According to r2SCAN, Mg3Rh2 (space group #127) has an ε″ (interband, 0.5 eV) of 56, an ε″ (interband, 0.75 eV) of 31, an ε″ (interband, 1 eV) of 27, an ε″ (interband, 1.25 eV) of 37, an ε″ (interband, 1.5 eV) of 24 and an ε″ (interband, 2 eV) of 16.